{"compound": "BiAlF6", "space_group": "R-3", "method": "HSE06", "E_form [eV per atom]": -3.07}
{"compound": "CuEu2Zn", "space_group": "R3m, no. 160", "method": "LDA", "theoretical band gap [eV]": 0.00}
{"compound": "CuGeAsS", "space_group": "R3m", "method": "r2SCAN", "density of states within about 0.2 eV of the Fermi energy [states/eV per atom]": 0.050}
{"compound": "Zn2SnTe4", "space_group": "I-4", "method": "LDA", "second-order elastic constant C33 [GPa]": 55.54, "second-order elastic constant C44 [GPa]": 27.87, "Poisson's ratio (Voigt–Reuss–Hill average)": 0.259, "longitudinal sound velocity v_l (polycrystalline) [km/s]": 3.327, "S-wave velocity of the polycrystalline material [km/s]": 1.896, "elastic-constant Debye temperature T_D [K]": 201.5}